zinc-blende ZnSe (space group F-43m), vacancy of Se, charge 0, atom: Zn with 3 Se at 2.38 Å, 3.0 Å from the defect
functional: DFT-r2SCAN
remark: the vacancy's electrons may be shared out unevenly
ground-state Bader charge of Zn: 0.76 e
Δq<sub>Bader</sub>(Zn) relative to the pristine bulk: -0.04 e